Formula  Symmetry  Method  Lowest optical phonon at the zone centre (negative if imaginary) [cm⁻¹]
monoclinic CdSnAsSb  Cc  PET-MAD-S 1.6+D3(BJ) (machine-learned potential)  39.32
BaInTaO5  C2/c  MACE-MPA-0+D3(BJ) (machine-learned potential)  43.07